First-principles data

Compound & Case & Functional & Result \\
\hline
single Pd-for-Si substitution in the terminating Ni/Si plane of NiSi(111) & lattice parameters b < a < c & rev-vdW-DF2 & signed vertical distance of Pd above the clean slab's top atoms 0.07 angstrom; off-site displacement of Pd 0.41 angstrom; distance between Pd and the closest Si atom 2.41 angstrom; distance between Pd and the closest Ni atom 2.53 angstrom; Bader charge on Pd -0.36 e; maximum displacement of the host atoms 1.07 angstrom \\
Pd_Al in Al$_3$Sc(111) (Al/Sc-terminated, site depth 2.5 Å) & - & rev-vdW-DF2 & signed vertical distance of Pd above the clean slab's top atoms -2.54 angstrom; off-site displacement of Pd 0.08 angstrom; distance between Pd and the closest Al atom 2.81 angstrom; distance between Pd and the closest Sc atom 2.93 angstrom; Bader charge on Pd -1.68 e; maximum displacement of the host atoms 0.13 angstrom \\